First-principles data

When the (010) surface of TiRh6Al5 (space group Cmmm) (19.0 Å film) is calculated with PET-MAD-S 1.6 (machine-learned potential), the surface energy σ is 1.80 J m⁻².